Calculated properties

Formula  Symmetry  Method  Remark  Formation enthalpy [eV per atom]
Ag3Pt4Zn  I4/mmm  LDA  doubtful: it includes the strain energy of another functional's geometry  -0.1